Simulation summary

| crystal | case | functional | remark | ⁹¹Zr anisotropic hyperfine coupling constant b (A∥ = a + 2b) [MHz] |
|---|---|---|---|---|
| monoclinic ZrO2 | complex of the O self-interstitial and Hf incorporated on the Zr sublattice, charge +1, spin 1/2, about C1 symmetry, nucleus: Zr with 7 O at 2.07 to 2.27 Å, 3.23 Å from the atom with the most spin | HSE06 hybrid DFT | this charge is never the stable one; the isotropic part lacks core polarization | -0.36 |